First-principles data

formula, theory, remark, thermochemical reaction threshold ΔE(0 K) [eV]
gas-phase ion-pair formation e⁻ + GeCl(OEt) → GeCl⁻ + OEt⁺ (rearranged) + e⁻, PBE0-D3(BJ)//ωB97X-D3(BJ), not checked against measurements, 8.81
gas-phase dissociative electron attachment e⁻ + InMe2(SMe) → InMe2 + SMe⁻, CCSD(T)//ωB97X-D3(BJ), not checked against measurements, 1.37